Q: What does r2SCAN+rVV10 give for a substrate-free Hf0.5Zr0.5O2 film 2 cation layers thick, cut parallel to the (-111) plane of the monoclinic P21/c crystal (Hf and Zr alternating plane by plane, 4 surface O swapped for 2 F apiece on each side of a cell of area 44 Å²) (remark: not checked against measurements; it may have no barrier to the lower form; only metastable)?
A: The effective coordination number (ECN) in cation layer 1, counting from the face with higher E_vac is 6.6 and the effective coordination number (ECN) in cation layer 2, counting from the face with higher E_vac is 6.4.